DFT results

When a (1 0 0) slab of tetragonal Pb4SnS5 (I4/m) (13.9 Å film) is calculated with HISS+SOC, the calculated direct band gap is 0.423 eV. We ran HISS on a (0 0 1) slab of tetragonal lithium hexafluorogermanate (P42/mnm) (8.8 Å film) and found that its calculated direct band gap is 9.993 eV. When monoclinic MgSbSe2Br (C2/m) is calculated with HISS+SOC, the calculated direct band gap is 2.493 eV. When a (0 0 1) slab of cubic RhAsS (P213) (14.4 Å film) is calculated with sX-LDA, the calculated direct band gap is 0.769 eV.